## Al6 Cu2 Ru1 in P-3m1, trigonal, lithium-on-copper substitution, sublattice concentration 1/8
r2SCAN results
D(E) averaged from about 0.4 eV below to about 0.4 eV above E_F: 0.370 states/eV per atom

## Ag5 Au6 In1, film with its surfaces parallel to the (001) planes, ~12 Å thick ({110} of the parent tetragonal lattice)
HSE06 results
electron work function: 4.4 eV

## NbV2C2 in R-3m, (11-20) surface, 9.0 Å film
HSE06 results
remark: doubtful: it includes the strain energy of another functional's geometry
specific surface energy: 3.4 J/m²

## Ba1 Cu1 Sc1 Se3(0 1 0) surface in P2_1/m, monoclinic, film 4.0 angstroms in thickness
HSE06 results
calculated smallest direct gap: 3.091 eV